amorphous SiO2 with 4.1 OH per nm², band of the symmetric Si-O stretch of O bonded to C and Si (mixed with the symmetric Si-O stretch of O bonded to two Si; one mode per cell) at the reacting site after the step O-H* + SiPh(OMe)3 → O-SiPh(OMe)2* + MeOH, 1.5 nm² cell; DFT-PBEsol (remark: not checked against measurements; one small patch, and a learned potential made the glass; the product may have lower forms); IR band intensity per simulation cell (electric field along the surface normal): 0.0 km/mol